Calculated properties

When the sublimation Al2(C4H11OSi)2(CH2SiMe3)4(s) → Al2(C4H11OSi)2(CH2SiMe3)4(g) (C4H11OSi has SMILES C[Si](C)(C)C[O-], CH2SiMe3 has SMILES C[Si](C)(C)[CH2-]) (molecular crystal, space group P-1, 2 formula units per primitive cell, hypothetical packing copied from the Ga analogue) is calculated with PBE0-D4//rev-vdW-DF2 (remark: the same calculation in rev-vdW-DF2 missed its lab check on differences between like compounds), the electronic energy change on sublimation (no vibrational terms) is 146.2 kJ/mol, the enthalpy of sublimation at 298 K is 142.8 kJ/mol and the dispersion component (D4) of the static energy of sublimation is 176.4 kJ/mol.
We ran rev-vdW-DF2 on solid Sc(C5H4SiMe3)3 (C5H4SiMe3 has SMILES C[Si](C)(C)c1cc[cH-]c1) (molecular crystal, space group Pbca, 8 formula units per primitive cell, hypothetical packing copied from the Lu analogue) (remark: this method missed its lab check on differences between like compounds; this functional's sublimation energies depend on the pseudopotentials) and found that its electronic energy change on sublimation (no vibrational terms) is 150.6 kJ/mol, its subl. enthalpy (298 K, ΔE_static − 2RT approximation) is 145.6 kJ/mol, its energy required to separate the crystal into isolated molecules frozen at their crystal geometry is 162.9 kJ/mol and its energy change upon gas-phase geometry optimization of a molecule extracted from the crystal is -12.3 kJ/mol.
We ran rev-vdW-DF2 on solid Ta(C5H15N2Si)2Cl3 (C5H15N2Si has SMILES CN(C)[N-][Si](C)(C)C) (molecular crystal, space group P21/c, 8 formula units per primitive cell) (remark: this method missed its lab check on differences between like compounds; this functional's sublimation energies depend on the pseudopotentials) and found that its electronic energy change on sublimation (no vibrational terms) is 139.5 kJ/mol, its subl. enthalpy (298 K, ΔE_static − 2RT approximation) is 134.6 kJ/mol, its energy required to separate the crystal into isolated molecules frozen at their crystal geometry is 151.9 kJ/mol and its energy change upon gas-phase geometry optimization of a molecule extracted from the crystal is -12.4 kJ/mol.
We ran rev-vdW-DF2 on solid Fe(C10H14O2)(CO)3 (C10H14O2 has SMILES CCCC(=O)OC1=CC=CCC1) (molecular crystal, SG P21/c, 4 f.u./primitive cell) (remark: this method missed its lab check on differences between like compounds; this functional's sublimation energies depend on the pseudopotentials) and found that its electronic energy change on sublimation (no vibrational terms) is 111.6 kJ/mol, its enthalpy of sublimation at 298 K is 106.3 kJ/mol, its energy required to separate the crystal into isolated molecules frozen at their crystal geometry is 117.2 kJ/mol and its energy change upon gas-phase geometry optimization of a molecule extracted from the crystal is -5.6 kJ/mol.
We ran r2SCAN+rVV10//rev-vdW-DF2 on solid Co2(C11H28Si4)(CO)6 (C11H28Si4 has SMILES C#C[Si]([Si](C)(C)C)([Si](C)(C)C)[Si](C)(C)C) (molecular crystal, space group Pbca, 8 formula units per primitive cell) (remark: the same calculation in rev-vdW-DF2 missed its lab check on differences between like compounds) and found that its electronic energy change on sublimation (no vibrational terms) is 130.6 kJ/mol and its subl. enthalpy (298 K, ΔE_static − 2RT approximation) is 125.6 kJ/mol.
We ran PBE0-D4//rev-vdW-DF2 on the sublimation 1/2 In2(C4H7O3)2(Me)4(s) → InC6H13O3(g) (C4H7O3 has SMILES COC(=O)C(C)[O-]) (molecular crystal, space group P1, 1 formula unit per primitive cell) (remark: the same calculation in rev-vdW-DF2 missed its lab check on differences between like compounds) and found that its electronic energy change on sublimation (no vibrational terms) is 128.4 kJ/mol and its enthalpy of sublimation at 298 K is 122.6 kJ/mol.
We ran r2SCAN+rVV10//rev-vdW-DF2 on solid Cr(C14H17)2 (C14H17 has SMILES Cc1cc2c(C)c(C)c(C)c(C)c2[cH-]1) (molecular crystal, SG C2/c, 2 f.u./primitive cell) (remark: the same calculation in rev-vdW-DF2 missed its lab check on differences between like compounds) and found that its electronic energy change on sublimation (no vibrational terms) is 162.3 kJ/mol and its subl. enthalpy (298 K, ΔE_static − 2RT approximation) is 157.4 kJ/mol.
We ran PBE0-D4//rev-vdW-DF2 on solid Ho(C5H4SiMe3)3 (C5H4SiMe3 has SMILES C[Si](C)(C)c1cc[cH-]c1) (molecular crystal, space group Pbca, 8 formula units per primitive cell) (remark: the same calculation in rev-vdW-DF2 missed its lab check on differences between like compounds) and found that its electronic energy change on sublimation (no vibrational terms) is 132.9 kJ/mol, its subl. enthalpy (298 K, ΔE_static − 2RT approximation) is 127.9 kJ/mol and its dispersion component (D4) of the static energy of sublimation is 154.9 kJ/mol.
We ran r2SCAN-D4//rev-vdW-DF2 on solid Tl(diglyme)(hfac) (4 formula units per primitive unit cell of the Pnma molecular crystal) (remark: the same calculation in rev-vdW-DF2 missed its lab check on differences between like compounds) and found that its electronic energy change on sublimation (no vibrational terms) is 121.1 kJ/mol, its enthalpy of sublimation at 298 K is 116.5 kJ/mol and its dispersion component (D4) of the static energy of sublimation is 68.8 kJ/mol.
When solid Ti(C9H16NO2)2(NEt2)2 (C9H16NO2 has SMILES COCCCN=C(C)C=C(C)[O-]) (molecular crystal, SG C2/c, 2 f.u./primitive cell, hypothetical packing modeled on the Zr analog) is calculated with rev-vdW-DF2 (remark: this method missed its lab check on differences between like compounds; this functional's sublimation energies depend on the pseudopotentials), the electronic energy change on sublimation (no vibrational terms) is 160.7 kJ/mol, the subl. enthalpy (298 K, ΔE_static − 2RT approximation) is 155.7 kJ/mol, the energy required to separate the crystal into isolated molecules frozen at their crystal geometry is 169.5 kJ/mol and the energy change upon gas-phase geometry optimization of a molecule extracted from the crystal is -8.9 kJ/mol.
We ran rev-vdW-DF2 on solid Ca(C5Me5)2(thf)2 (molecular crystal, SG C2/c, 4 f.u./primitive cell, hypothetical packing modeled on the Sr analog) (remark: this method missed its lab check on differences between like compounds; this functional's sublimation energies depend on the pseudopotentials) and found that its electronic energy change on sublimation (no vibrational terms) is 170.6 kJ/mol, its subl. enthalpy (298 K, ΔE_static − 2RT approximation) is 165.6 kJ/mol, its energy required to separate the crystal into isolated molecules frozen at their crystal geometry is 185.8 kJ/mol and its energy change upon gas-phase geometry optimization of a molecule extracted from the crystal is -15.3 kJ/mol.
We ran rev-vdW-DF2 on solid Fe(C7H7O2)(C5H5) (C7H7O2 has SMILES COC([O-])=C1C=CC=C1) (molecular crystal, space group P21/c, 8 formula units per primitive cell) (remark: this method missed its lab check on differences between like compounds; this functional's sublimation energies depend on the pseudopotentials) and found that its electronic energy change on sublimation (no vibrational terms) is 105.1 kJ/mol, its subl. enthalpy (298 K, ΔE_static − 2RT approximation) is 100.1 kJ/mol, its energy required to separate the crystal into isolated molecules frozen at their crystal geometry is 108.4 kJ/mol and its energy change upon gas-phase geometry optimization of a molecule extracted from the crystal is -3.4 kJ/mol.
When the sublimation 1/2 Ga2(C2H6NO)2(Et)4(s) → GaC6H16NO(g) (C2H6NO has SMILES NCC[O-]) (molecular crystal, SG P21/c, 2 f.u./primitive cell, hypothetical packing modeled on the Al analog) is calculated with PBE0-D4//rev-vdW-DF2 (remark: the same calculation in rev-vdW-DF2 missed its lab check on differences between like compounds; the molecule's bonding changes as it leaves the crystal), the electronic energy change on sublimation (no vibrational terms) is 113.1 kJ/mol and the enthalpy of sublimation at 298 K is 108.9 kJ/mol.
When solid Fe2(acac)3(hfac)2 (crystalline molecular solid, P-1, 2 formula units per primitive unit cell, crystallographic disorder removed in the model) is calculated with r2SCAN+rVV10//rev-vdW-DF2 (remark: the same calculation in rev-vdW-DF2 missed its lab check on differences between like compounds), the electronic energy change on sublimation (no vibrational terms) is 185.8 kJ/mol and the subl. enthalpy (298 K, ΔE_static − 2RT approximation) is 180.8 kJ/mol.
When the sublimation Ti2(C8H13O3)2(OiPr)6(s) → Ti2(C8H13O3)2(OiPr)6(g) (C8H13O3 has SMILES CC([O-])=CC(=O)OC(C)(C)C) (molecular crystal, SG P-1, 2 f.u./primitive cell, hypothetical packing modeled on the Zr analog) is calculated with r2SCAN-D4//rev-vdW-DF2 (remark: the same calculation in rev-vdW-DF2 missed its lab check on differences between like compounds), the electronic energy change on sublimation (no vibrational terms) is 138.6 kJ/mol, the subl. enthalpy (298 K, ΔE_static − 2RT approximation) is 133.7 kJ/mol and the dispersion component (D4) of the static energy of sublimation is 115.4 kJ/mol.
We ran PBE0-D4//rev-vdW-DF2 on solid La(C5Me5)2(C5HMe4) (C5HMe4 has SMILES Cc1c(C)c(C)[cH-]c1C) (molecular crystal, space group P-1, 4 formula units per primitive cell, hypothetical packing copied from the Dy analogue) (remark: the same calculation in rev-vdW-DF2 missed its lab check on differences between like compounds) and found that its electronic energy change on sublimation (no vibrational terms) is 115.2 kJ/mol, its subl. enthalpy (298 K, ΔE_static − 2RT approximation) is 110.2 kJ/mol and its dispersion component (D4) of the static energy of sublimation is 151.1 kJ/mol.